- reaction Ru(EtCp)(dmpd)* → Ru(CH3C(CH)CHC(CH2)CH3)(EtCp)* + H* on Ru(0001) precovered with 5.0 H per nm², 1.59 nm² cell, dmpd: 2,4-dimethylpentadienyl: harmonic transition-state theory on optB88-vdW//rev-vdW-DF2 (remark: the same calculation in rev-vdW-DF2 missed its lab check on clean surfaces' barriers; the search may have missed a lower arrangement of the layer; may be too fast, as any rise to the separated fragments isn't counted) log10(k_f/s⁻¹) at 200 °C 8.6, log10(k_f/s⁻¹) at 300 °C 9.3, log10(k_f/s⁻¹) at 400 °C 9.9
- interstitial N2 molecule in a-InGaO with In:Ga = 1:5, void-adjacent site where it sits as molecular N2 in charge state 0, neither N bonded to a metal, E_F at the CBM, relative to N2 gas: r²SCAN (remark: a learned potential made the glass; not checked against measurements; without dispersion; one site in one model) formation energy in charge state 0 1.54 eV
- aqueous conversion of [VO(C3H2O4)(OH)(H2O)2] (distorted octahedral, singlet, ligand bound by 2 carboxyl O) to [VO2(C3H3O4)(H2O)2] (trigonal bipyramidal, singlet, ligand bound by 1 carboxyl O, protonated at carboxyl O), balanced by liquid water; ligand, in any protonation state: malonate: LC-ωPBE-D3(BJ)/SMD//B3LYP-D4 with no outer waters (remark: not checked against measurements) standard ΔG at 25 °C 2.7 kJ/mol
- O vacancy near the interfaces of HfO2 over SiO2 on Si(001), 0.9 Å from the lower Si(001) interface (interface 4) into the amorphous SiO2, bonded to 2 Si atoms: r²SCAN (remark: one site in one model; not converged with the cell's size; the same calculation in HSE06 missed its lab check) defect effective U parameter centered on charge state +1 -1.12 eV
- quartz (silicon(IV) oxide) [#154], H interstitial, ground-state structure at each charge state q: r²SCAN (remark: not checked against measurements) Ω_rel for q = -1 with E_F at the valence-band maximum 16.4 Å3, relaxation volume ΔV_rel of the -1 charge state, Fermi energy at the conduction band edge 1.5 Å3, linear strain dependence of the formation energy under in-plane biaxial tension on (001), defect charge -1, Fermi level pinned at the valence band edge -63 meV/%, strain derivative of the defect formation energy for uniaxial stress along [100] (tensile strain positive), charge state -1, E_F at the VBM, minimum over defect orientations -57 meV/%, upper limit over orientations of the formation energy vs. tensile strain slope, uniaxial stress along [100], charge -1, Fermi energy at the valence band edge -9 meV/%
- amorphous oxide of Ga and Zn in the atomic ratio 1:5, Zn atom (bonded to 4 O; 2.50 Å from the defect) at interstitial H (charge -1; as a hydroxyl; nearest metals Zn at 2.5 Å, Zn at 2.6 Å, Zn at 2.7 Å, Zn at 3.0 Å and Zn at 3.0 Å): LAK on r2SCAN geometries (remark: such values missed their lab check; a learned potential made the glass; it may ionize in a larger cell; metals trap two of the electrons, and in HSE06 such forms are almost never as stable as charge +1; the sign means little, as η is near 1) ⁶⁷Zn NQCC (C_Q) -31.5 MHz
- octafluorocyclobutane adsorbed on bare amorphous InGaZnO4, non-dissociative adsorption, θ = 0.86 nm⁻²: r2SCAN+rVV10 (remark: not checked against measurements; one small patch, and a learned potential made the glass) adsorption energy (negative if bound) -0.90 eV
- reaction RhH(CO)4(g) + 9/4 O2(g) → Rh(s) + 4 CO2(g) + 1/2 H2O(g): r2SCAN+rVV10//rev-vdW-DF2 (remark: this method missed its lab check, putting depositions too far uphill) reaction energy without zero-point or thermal corrections -11.71 eV, Gibbs reaction energy at 200 °C, all gases at 1 bar each -11.84 eV, Gibbs reaction energy at 300 °C, all gases at 1 bar each -11.90 eV, Gibbs reaction energy at 400 °C, all gases at 1 bar each -11.96 eV
- carborundum [#186], stacking fault (5,2) on (0001), polytype 4H (Ramsdell), Zhdanov stacking sequence running towards the Si face: LDA on r2SCAN geometries potential energy offset for electrons across the fault, cation-face side minus anion-face side -0.188 eV
- OH-covered monoclinic HfO2(-111) (2.3 terminal OH nm⁻², 2.3 bridging OH nm⁻²), band of the antisymmetric C-H stretch of CH3 bonded to Si (6 modes per cell) at the reacting site after the step O-H* + SiMe3(NMe2) → O-SiMe3* + HNMe2, simulation cell of 1.3 nm²: GGA-PBEsol (remark: not checked against measurements; the product may have lower forms) infrared band strength per cell for out-of-plane polarisation 7.8 km/mol
- the reaction SiClN(C(CH3)(NCH3))(CH3)* → Me-amd* + SiCl* on Si-terminated NiSi2(111), Me-amd: N,N'-dimethylacetamidinate: r2SCAN+rVV10//rev-vdW-DF2 (remark: the same calculation in rev-vdW-DF2 missed its lab check) E_a from the adsorbed reactant 1.01 eV
- formation of Al(CH3)2* and H* from AlH(CH3)2* on the Al/Ni-terminated NiAl(110) slab with Al preadsorbed at an areal density of 12.8 nm⁻², A = 0.94 nm²: RPBE//rev-vdW-DF2 (remark: an adsorbed state may be short-lived; the surface itself rearranges; the top lies below the separated reactants or products) transition-state energy relative to the separately adsorbed products -0.11 eV
- thermal ALD of Ir on Ir(211) from Ir(MeCp)(cod), then O3, doses: 10 Pa for 2 s then 100 Pa for 10 s, with 5 s purges, cod: 1,5-cyclooctadiene: a mean-field microkinetic model on r2SCAN+rVV10//rev-vdW-DF2 (worse than guessing on published processes) (remark: this model missed its lab check; every site acts as a step edge in the model; the precursor already loosens a ligand as it lands; the model has no sink for the precursor's carbon, so any that stays limits growth; saturation is unsure, as dense layers rebuild the surface; the window has gaps; near this end, may be a numerical spike) lower limit of the ALD temperature window (scanned from 50 to 400 °C) 200 °C
- loss of one CH3C(CH2)CH3 ligand from Ru(CH3C(CH2)CH3)Cl3* to form RuCl3* and CH3C(CH2)CH3* on aluminum-terminated RuAl(100): harmonic transition-state theory on optB88-vdW//rev-vdW-DF2 (remark: the same calculation in rev-vdW-DF2 missed its lab check on barriers; a bond is so stretched that an adsorbate may be little more than its pieces; only an estimate, as no saddle converged) log10 of the reverse rate coefficient in s⁻¹ per surface site at 300 °C, for unit coverages of the reacting species 9.7
- hexafluorobutadiene adsorbed on a free monolayer of MoS2, non-dissociative adsorption, θ = 0.72 nm⁻²: r2SCAN+rVV10 Bader charge on the adsorbate (net, positive for electron loss) -0.03 e, VL shift upon adsorption -0.07 eV
- zinc blende boron nitride, Cu interstitial, N_defect = 1e20 cm^-3, charge state -1, free-carrier scattering omitted: HSE06 (partly with r2SCAN force constants) + T-matrix and Boltzmann transport (remark: the same calculation in r2SCAN missed its lab check on dopants that give free carriers; the defect's scattering is probably a little low; from a small supercell, whose images affect the defect strongly) κ_ph at T = 200 K 401 W/m-K, κ_ph at T = 400 K 233 W/m-K, κ_ph at T = 600 K 209 W/m-K
- the reaction Ta((CH3)3CN)(N(CH3)2)3* → Ta((CH3)3CN)(CH3NCH2)(N(CH3)2)2* + H* on N-terminated ε-TaN(10-11): rev-vdW-DF2 stretched C-H bond length in the TS geometry (bond breaking) 1.43 Å, abs(ν_imag) at the TS, rigid slab 986 cm^-1, net Bader charge of the adsorbate at the transition state -0.42 e, zero-point energy correction to the forward activation energy -0.18 eV
- gas-phase reaction SiMe3 → SiMe2 + Me: ωB97M-V//PBE0-D3(BJ) bond dissociation energy at 298 K (as an enthalpy) 256.9 kJ/mol, ΔG_rxn at 298 K and 1 bar 209 kJ/mol, ΔG_rxn at 500 K and 1 bar 177 kJ/mol, ΔG_rxn at 700 K and 1 bar 145 kJ/mol
- HfF4(100), reaction HfCl3* + F* → Hf vacancy + HfFCl3(g) at a top Hf atom (originally bonded to 6 F), cell area 1.52 nm²: RPBE//r2SCAN+rVV10 (remark: not checked against measurements; a state may be metastable) energy cost of releasing the etch product from the surface into the gas phase -0.30 eV
- CH3CH(CH2)OH* on Ni(111): r2SCAN+rVV10//rev-vdW-DF2 (remark: the same calculation in rev-vdW-DF2 missed its lab check) E_f [CH4(g)/H2O(g)/H2(g) reference] 2.19 eV
- aluminium arsenide, H interstitial, ground-state structure at each charge state q: HSE06 (remark: not checked against measurements) transition level ε(-/+) measured from the VBM 1.04 eV, pressure coefficient of ε(+1/-1) − E_V -32 meV/GPa, pressure coefficient of E_C − ε(+1/-1) 12 meV/GPa
- CdS [P63mc], inversion domain boundary of the type IDB* on (10-10), after sliding sideways from the ideal structure, under 2% compressive biaxial strain in the plane: PBEsol on r2SCAN geometries (remark: not checked against measurements) fault energy per unit area 120 mJ/m²
- gas-phase dissociation GeMe2(SiH3) → GeMe(SiH3) + CH3: r2SCAN-D4//ωB97X-D3(BJ) (remark: not checked against measurements) 0 K bond dissociation energy 2.26 eV
- SiGe (F-43m) with N replacing 1.56% of the Ge atoms (3.7×10²⁰ cm⁻³), non-SOC calculation, atomically ordered alloy, regular array of charge-neutral dopants, local symmetry 3m, undoped lattice constants from r2SCAN: r²SCAN (remark: not checked against measurements) magnetic moment per dopant atom 1 μ_B, N magnetic moment 0.06 μ_B, contribution of N's neighbours to the magnetic moment 0.24 μ_B